First-principles data

[DFT-r2SCAN] Hf2NZr (Cmmm), under uniaxial strain of -1.2% in the [010] direction: DOS within ~0.2 eV of EF = 0.409 states/eV per atom, average Fermi velocity = 4.351 10⁵ m/s, strain energy = 1.797 meV atom⁻¹, uniaxial normal stress (compression negative) = -2.779 GPa